First-principles data

| crystal | space group | system | method | remark | result |
|---|---|---|---|---|---|
| Ir | Fm-3m | in tension along [110], other stresses relaxed | r2SCAN | past the first instability in r2SCAN | lowest phonon frequency at 8.8% tensile strain (small-supercell wavevectors, translational modes excluded, negative if imaginary) -1.42 THz |
| W | Im-3m | biaxial tension, ε_xx = ε_yy, σ_zz = 0, z ⊥ (111) | r2SCAN | - | lowest phonon frequency at 10% biaxial strain (small-supercell wavevectors, translational modes excluded, negative if imaginary) 2.17 THz |
| CaF2 | Fm-3m | fluorite structure, (001)[100] shear, other stress components relaxed | r2SCAN | past the first instability in r2SCAN | minimum phonon frequency over q-points commensurate with a small supercell at a shear strain of 24.5% (excluding acoustic modes at Γ, imaginary given as negative) -1.98 THz; minimum phonon frequency over q-points commensurate with a small supercell at a shear strain of 28% (excluding acoustic modes at Γ, imaginary given as negative) -2.71 THz; minimum phonon frequency over q-points commensurate with a small supercell at a shear strain of 31.5% (excluding acoustic modes at Γ, imaginary given as negative) -3.31 THz; minimum phonon frequency over q-points commensurate with a small supercell at a shear strain of 35% (excluding acoustic modes at Γ, imaginary given as negative) -3.92 THz |
| MgO | Fm-3m | fully relaxed (111)[-1-12] shear deformation | r2SCAN | - | minimum phonon frequency over q-points commensurate with a small supercell at a shear strain of 14% (excluding acoustic modes at Γ, imaginary given as negative) 2.70 THz |